First-principles data

Compound & Symmetry & Case & Functional & Remark & Result \\
\hline
EtOH adsorbed on hydroxylated monoclinic HfO2(-111), with 2.3 terminal OH and 2.3 bridging OH per nm² & - & coverage 0.76 per nm², intact & RPA+rSE@PBEsol//r2SCAN+rVV10 & not checked against measurements & adsorption energy E$_{ads}$ (negative = exothermic) -1.49 eV \\
silicon (Si) & - & Co$_{Si}$, charge -1, spin 1, about Cs symmetry, nucleus: Si with 4 Si at 2.33 to 2.36 Å, 3.89 Å from the atom with the most spin, mean of 4 alike & PBEsol on HSE06 geometries & the isotropic part lacks core polarization & ²⁹Si Fermi contact term -8.52 MHz; anisotropic part b of the silicon-29 hyperfine interaction (where A∥ = a + 2b) -1.25 MHz \\
Cu(001)/Rh(001) interface between fcc Cu and fcc Rh & - & listed from the bottom up, matched at 10:9 surface cells, strained by up to 0.4%, each crystal's close-packed rows turned from the last one's by 18° & PBEsol + Landauer transport & the same calculation in r2SCAN missed its lab check; an idealized interface & Sharvin-corrected specific resistance 0.584 fΩ m²; average reflection probability R for electrons incident from the lower Cu side 27.3 %; average electron reflection coefficient, incident from the top Rh 66.5 %; area-normalized Landauer conductance 0.8027 ×10¹⁵ S/m² \\
gas-phase reaction Al(CH3CH(CH2)CH3)Br2 → AlHBr2 + CH3C(CH2)CH3 & - & - & optB88-vdW//PBE0-D3(BJ) & the same calculation in ωB97M-V missed its lab check & Δ$_r$H(298 K) 102.1 kJ mol⁻¹ \\
TaSi2 & P6222 & dissolved Ni, rich limits set by the pure elements or spontaneous vacancies, ignoring other compounds & RPBE on r2SCAN geometries & the same calculation in r2SCAN missed its lab check & equilibrium E$_a$ for Si-vacancy-assisted diffusion from the ground-state site, Ta-rich 2.27 eV; equilibrium activation energy Q for diffusion via Si vacancies in the Si-rich limit, measured from its lowest-energy site 2.94 eV \\
single Pb atom on freestanding monolayer h-BN with a tetravacancy (one B and its three nearest neighbours missing) & - & - & rev-vdW-DF2 on r2SCAN+rVV10 geometries & the same calculation in r2SCAN+rVV10 missed its lab check & E$_{sheet}$ + E$_{free}$ atom − E$_{sheet}$+atom at the most stable site 1.03 eV; most favorable site energy, adatom on the perfect sheet as reference -0.54 eV \\
(21$\bar{3}$3)-twin boundary in A3-structured Ti & - & - & PBEsol & the same calculation in r2SCAN missed its lab check; a lower structure may exist; may depend on the cell's size; the boundary is a wide layer & E$_{GB}$ 0.711 J/m² \\
amorphous SiOCN with 11% H (modelled as Si40O40N18C10H14) & - & reaction Si-C + H2 → Si-H + H-C of one molecule with one Si-C bond, at one 1.93 Å bond picked as typical, with the attacked Si bonded to 1 O, 1 N and 2 C, and the leaving C to 4 Si at angles of 102°, 107° and 113° to the bond & r2SCAN on r2SCAN+rVV10 geometries & the same calculation in r2SCAN+rVV10 missed its lab check on reaction energies; the glass is a bond-switching model & E(product) − E(empty glass) − E(free molecule) 1.23 eV \\
pristine (100) surface of TiN & - & reaction RuO4 → RuO2* + O* + O* (in which further bonds part too), 1.16 nm² cell, gas at 10 Pa & transition-state theory on rev-vdW-DF2//r2SCAN+rVV10 & this method missed its lab check on sticking probabilities; a higher saddle may lie on the way; a structure isn't fully relaxed; other bonds change too; the adsorbed molecule has a nearly broken bond; the product can fall back, so it assumes a further step that takes 1 s & lg(r$_{net}$ / s⁻¹) per site, competing pathways excluded, T = 150 °C -9.6; lg(r$_{net}$ / s⁻¹) per site, competing pathways excluded, T = 250 °C -7.7; lg(r$_{net}$ / s⁻¹) per site, competing pathways excluded, T = 350 °C -6.3; lg(r$_{net}$ / s⁻¹) per site, competing pathways excluded, T = 450 °C -5.4 \\
gaseous ZrCl4(py)⁻ & - & doublet, anion of: tetrachloro(pyridine)zirconium & ωB97X-D3(BJ) & - & ZPVE 2.538 eV \\
F⁺ fragment ion production via e⁻ + C$_2$H$_3$F → C$_2$H$_3$ + F⁺ + 2e⁻ in the gas phase & - & parent molecule: fluoroethylene & ωB97M-V//ωB97X-D3(BJ) & - & thermochemical onset at 0 K 22.79 eV \\
Sc_Ga + Sc_Ga defect pair at the 180° domain wall parallel to (10$\bar{1}$0) in hexagonal wurtzite GaN & - & the zigzag inversion boundary IDB*, charge 0, defect at (0.333, 0.667, 0) and (-0.667, -0.333, 0) of the non-polar parent's cell, one defect per 99 Å² of wall, wall moving held flat & LDA on r2SCAN+rVV10 geometries & not checked against measurements & overall energy barrier for the domain wall to pass the defect, easier direction 3.591 eV; overall migration barrier of the domain wall past the defect in the harder direction 3.591 eV; E$_b$ of the pristine domain wall (same wall area) 3.459 eV \\
one Cr atom on suspended single-layer 1H-MoSe$_2$ with two vertically aligned Se vacancies, one per face & - & at the transition state for passing through & r2SCAN+rVV10 & - & normal distance to the central plane of the 2D layer 0.31 Å; net Bader charge of Cr 0.73 e; Hirshfeld-partitioned spin magnetization on Cr 0.94 μB; total magnetisation 0 μB; nearest-neighbour Cr–Mo distance 2.34 Å; nearest-neighbour Cr–Se distance 2.43 Å \\
Ge(111):H, one H on each top Ge atom, after substituting I for 0.8 H per nm² & - & 1.25 nm² cell & HSE06//r2SCAN+rVV10 & r2SCAN+rVV10 missed its lab check on level shifts & E$_{HOMO}$ of the slab (vs. vacuum level) -4.97 eV; E$_{LUMO}$ − E$_{vac}$ of the slab -3.80 eV \\
aqueous [TiO(C2F3O2)(OH)(H2O)3] & - & distorted octahedral, singlet, ligand bound by 1 carboxyl O; ligand, in any protonation state: trifluoroacetate & ωB97M-V/SMD//B3LYP-D4 with no outer waters & - & highest occupied orbital eigenvalue ε$_H$ -10.880 eV; energy of the lowest unoccupied molecular orbital (which may be diffuse) 0.572 eV; Gibbs energy of solvation in a continuum solvent -175.5 kJ mol⁻¹; net dipole moment 12.67 D \\
a Si dangling bond (backed by one Ge, one O and one Si) near the interface of HfO2/SiO2 on Si0.75Ge0.25(001) strained to Si & - & 0.6 Å into the Si0.75Ge0.25 from interface 1, the upper (001) face of Si0.75Ge0.25 against SiO2, total charge -1, reaction: Si-H → H in one of that atom's back bonds & HISS & one path at one site in one model; the end is hardly a minimum; a carrier stays in the bands, so the reacting atoms have another charge; the same calculation in HSE06 missed its lab check & reverse reaction barrier 0.06 eV; total-energy change from initial to final state 2.38 eV \\
LaZnGa & P6$_3$/mmc, #194 & r2SCAN structure & r2SCAN+SOC + Boltzmann transport with a constant mean free path & the same calculation in r2SCAN missed its lab check; the mean Hall coefficient's sign depends on the scattering that is assumed & weak-field ordinary Hall coefficient at 295 K with the magnetic field along the a axis -0.746 ×10⁻¹⁰ m³/C; ordinary Hall resistivity per unit field ρ$_H$/B at 295 K for weak B along c (negative for electron-like conduction) -1.51 ×10⁻¹⁰ m³/C; ordinary Hall effect (OHE) coefficient averaged over orientations at 295 K (weak field, negative for electrons) -1.00 ×10⁻¹⁰ m³/C \\
Zr$_5$ZnSn$_3$ & P6$_3$/mcm, #193 & r2SCAN structure & PBEsol & - & ⟨v$_F$⟩ 3.21 ×10⁵ m/s \\
non-crystalline Ga-Zn oxide of metal composition Ga:Zn = 1:1 & - & O vacancy (charge +1; the missing O was bonded to 2 Ga and 1 Zn; nearest metals Ga at 1.6 Å, Zn at 2.6 Å, Ga at 2.7 Å, Ga at 3.1 Å and Zn at 3.2 Å) & LAK on r2SCAN geometries & not checked against measurements; a learned potential made the glass; this form is never the stable one in HSE06 & square root of the second central moment of the full EPR spectrum due to In, Ga and H hyperfine interactions 175.2 mT; standard deviation of the complete electron paramagnetic resonance line shape from hyperfine coupling to all indium, gallium and hydrogen nuclei but the single largest contributor 4.0 mT; normalized participation ratio of the spin density (~160-atom cell) 0.024 \\
[Ru(H$_2$O)$_6$]^3+ + C$_6$H$_5$N$_3$ <=> [Ru(C$_6$H$_5$N$_3$)(H$_2$O)$_5$]^3+ + H$_2$O (aqueous) & - & ligand, in any protonation state: benzotriazole & r2SCAN-D4/SMD//B3LYP-D4 with 12 explicit outer waters & the same calculation in ωB97M-V/SMD missed its lab check; the method's mean absolute error on like measurements is 1.9 log units; a structure keeps a stray imaginary mode & decadic logarithm of the complexation constant at 25 °C 4.9 \\
substitutional F on the Se site in freestanding InSe monolayer & - & - & dielectric-dependent range-separated hybrid r2SCAN & such values missed their lab check & (1+/0) level relative to the valence band maximum 1.90 eV; (1+/0) level's depth below the conduction band minimum 1.28 eV; ε(+1/0) vs. vacuum -5.04 eV; (0/1-) level relative to the valence band maximum 2.29 eV; (0/1-) level's depth below the conduction band minimum 0.89 eV; ε(0/-1) vs. vacuum -4.65 eV \\
the aqueous cleavage of the Ga-As bond of Ga(OH)2(H2O)-AsH2 (a cluster model of GaAs) by acid hydrolysis with H3O⁺ & - & 4 further explicit waters, etchant at 1 mol/L, hydrolysis & PBE0-D3(BJ)/SMD//B3LYP-D4 & this method missed its lab check; includes the metal's uptake of water; the metal may hold too few waters & relative Gibbs energy of the pre-reactive complex (25 °C, separated reactants as zero) -34.2 kJ mol⁻¹; Gibbs energy of the first transition state relative to the separated reactants (3 H transfers, 25 °C) 31.6 kJ/mol; free-energy change at 25 °C from the separated reactants to the intermediate with the bond unbroken and no new group besides water on the metal 5.0 kJ mol⁻¹; relative Gibbs energy of the post-reaction complex (25 °C, separated reactants as zero) -0.9 kJ mol⁻¹ \\
Cu$_2$O(100) with a bridging OH density of 5.6 nm⁻², as a model of the native oxide on Cu & - & reaction C4H12NOSi* + H* → C4H13NOSi at a full inhibitor layer of bis(dimethylamino)dimethylsilane (bound by SiMe2(NMe2)2 + H* → SiC4H12N* + C2H7N; 1.4 per nm²), 1.43 nm² cell & transition-state theory on HSE06-D3(BJ)//r2SCAN+rVV10 & r2SCAN+rVV10 missed its lab check on layers' densities and losses; a higher saddle may lie on the way; the saddle may be that of another motion & Arrhenius E$_a$,fwd at 250 °C 2.63 eV; log10 of the forward reaction rate constant in s⁻¹, T = 250 °C -12.9; log10 of the back-reaction rate constant in s⁻¹ at 250 °C 11.3 \\
aqueous reaction CH3C(O)OOH + H10OSi5 (SMILES O[SiH]1[SiH2][SiH2][SiH2][SiH2]1) → CH3COOH + H10O2Si5 (SMILES O[SiH]1O[SiH2][SiH2][SiH2][SiH2]1) & - & undissociated molecules at 1 mol/L in pure water, no explicit solvent & PBE0-D3(BJ)/SMD//B3LYP-D4 & checked against only a few measurements & free energy of reaction ΔG$_r$ (T = 25 °C) -498.8 kJ mol⁻¹ \\